First-principles data

With RPBE ΔSCF on r2SCAN+rVV10 geometries, we obtain for a surface W atom (bonded to H and 10 W, and to C and Hf of the adsorbate; 0.1 Å above the adsorbate-free surface's top heavy atom) beside reacted HfCp2Cl2 (split into C10H9ClHf (on W), H (on W) and Cl (on W)) on uncovered (110) face of tungsten (coverage 0.88 per nm²) (remark: its lab check passed, but had no case like this; other products may be lower) an E_B(W 4f7/2) (E_F = 0, calibrated to one experimental line) of 31.28 eV and a W 4f7/2 core-level shift with respect to the substrate line of -0.11 eV.